DFT results

According to r²SCAN + SOC, MoPt2-type WPt$_2$ (remark: not checked against measurements) has a Sharvin conductance per unit area through the (111) plane of 0.989 ×10¹⁵ S/m² and an orientation-averaged ballistic conductance per unit area of 0.799 ×10¹⁵ S/m².
At the RPBE level, LiRh$_3$ (Imm2, #44) (remark: not checked against measurements) shows a Sharvin conductance per unit area through the (001) plane of 0.997 ×10¹⁵ S/m², a Sharvin conductance per unit area through the (100) plane of 1.34 ×10¹⁵ S/m², a Sharvin conductance per unit area through the (010) plane of 0.785 ×10¹⁵ S/m², a Sharvin conductance per unit area through the (110) plane of 1.32 ×10¹⁵ S/m², a Sharvin conductance per unit area through the (101) plane of 1.27 ×10¹⁵ S/m² and a Sharvin conductance per unit area through the (011) plane of 0.990 ×10¹⁵ S/m².
According to DFT (r2SCAN), YCoGe$_2$ (Cmcm, #63) (remark: not checked against measurements) has a Sharvin conductance per unit area through the (001) plane of 0.700 ×10¹⁵ S/m², a Sharvin conductance per unit area through the (100) plane of 0.598 ×10¹⁵ S/m², a Sharvin conductance per unit area through the (010) plane of 0.306 ×10¹⁵ S/m², a Sharvin conductance per unit area through the (110) plane of 0.588 ×10¹⁵ S/m², a Sharvin conductance per unit area through the (101) plane of 0.659 ×10¹⁵ S/m² and a Sharvin conductance per unit area through the (011) plane of 0.685 ×10¹⁵ S/m².
According to TASK, α-tungsten monoboride (I4$_1$/amd, #141) (remark: not checked against measurements) has a Sharvin conductance per unit area through the (001) plane of 0.564 ×10¹⁵ S/m², a Sharvin conductance per unit area through the (100) plane of 0.776 ×10¹⁵ S/m², a Sharvin conductance per unit area through the (110) plane of 0.750 ×10¹⁵ S/m², a Sharvin conductance per unit area through the (101) plane of 0.771 ×10¹⁵ S/m², a Sharvin conductance per unit area through the (111) plane of 0.749 ×10¹⁵ S/m² and an orientation-averaged ballistic conductance per unit area of 0.711 ×10¹⁵ S/m².
According to hybrid DFT (HSE06), TaIr (Pmma) (remark: not checked against measurements; the lattice has imaginary phonons at 295 K in one or more functionals) has a Sharvin conductance per unit area through the (111) plane of 0.952 ×10¹⁵ S/m² and an orientation-averaged ballistic conductance per unit area of 0.826 ×10¹⁵ S/m².